First-principles data

Within vdW-DF-C09, the (010) surface of La2Ni2Ga (space group C2/c) (11.0 Å film) is found to have a work function of 2.43 eV.

Within PBEsol, a (11-20)-oriented SrAuAg2 surface (space group R3m) (7.0 Å thick layer) (remark: doubtful) is found to have a work function of 3.84 eV.

Within HSEsol, a (110)-oriented Fe2Pt3Ni surface (space group P4/mmm) (5.7 Å thick layer) (remark: doubtful: the run may have ended in a false, metastable or unconverged electronic or spin state) is found to have a work function of 4.84 eV.

The (11-20) surface of Mn2AsSb (space group P-6m2) (5.6 Å film) was studied in r2SCAN, where its work function equals 4.49 eV.

a (10-10)-oriented ZrPo surface (space group P63/mmc) (16.3 Å thick layer) was studied in HSE06, where its work function equals 3.57 eV.

Within PBEsol, a (110)-oriented Pd5Ge surface (space group C2/m) (13.3 Å thick layer) is found to have a work function of 5.13 eV.

Within MVS, the (010) surface of Mg2LaPd (space group Cmcm) (10.4 Å film) is found to have a work function of 2.74 eV.

Within WC, a (001) film of In2Se (about 9 Å thick, with Ag for the outermost In) is found to have a work function of 4.64 eV.

Within r²SCAN+rVV10, a (100)-oriented CaRhPtGa2 surface (space group P4/nmm) (6.4 Å thick layer) is found to have a work function of 4.21 eV.

Within N12, the (11-20) surface of SrPdNiZn (space group R3m) (6.4 Å film) is found to have a work function of 3.19 eV.

Within AM05, the (100) surface of HfRhNiZn (space group I-4m2) (4.0 Å film) is found to have a work function of 3.81 eV.

Within PBEsol, the (010) surface of Co6Al5Ge (space group Cmmm) (6.0 Å film) is found to have a work function of 4.94 eV.